{"formula": "Sr₃Ta₄O₁₂F₂", "sg": "R-3m, rhombohedral", "xc": "DD-RSH-CAM with spin-orbit coupling", "calculated band gap [eV]": 6.28}
{"formula": "Gd6O(CO3)6(OH)4", "sg": "P3", "xc": "DFT-HSE06", "calculated band gap [eV]": 6.00}
{"formula": "AgGaTe2", "sg": "I-42d", "xc": "DFT-HSE06", "calculated band gap [eV]": 1.25, "experiment": "band gap = 1.35 eV (chalcopyrite)"}
{"formula": "HgZnGa₃As₃Se₂", "sg": "Cm, monoclinic", "xc": "DD-r²SCANH with spin-orbit coupling", "calculated band gap [eV]": 1.13}
{"formula": "Cs4TiO4", "sg": "I-4", "xc": "DFT-HSE06", "calculated band gap [eV]": 4.12}
{"formula": "GdHf6NbO16", "sg": "P1", "xc": "DFT-HSE06", "calculated band gap [eV]": 4.43}
{"formula": "Ra₂GeO₄", "sg": "Pbam, orthorhombic", "xc": "DFT-r2SCAN", "calculated band gap [eV]": 3.96}
{"formula": "La₃InTe₂", "sg": "Cmcm, orthorhombic", "xc": "DFT-HSE06", "calculated band gap [eV]": 0.00}
{"formula": "AlIrO₄", "sg": "Cmmm, orthorhombic", "xc": "DFT-HSE06", "calculated band gap [eV]": 1.12}
{"formula": "K15O8", "sg": "F-43m", "xc": "DFT-HSE06", "calculated band gap [eV]": 0.12}
{"formula": "Ba₃La₂Si₃O₁₂", "sg": "Ia-3d, cubic", "xc": "DFT-r2SCAN", "calculated band gap [eV]": 2.78}
{"formula": "In₄S₃", "sg": "Pnnm, orthorhombic", "xc": "DFT-HSE06", "calculated band gap [eV]": 1.13}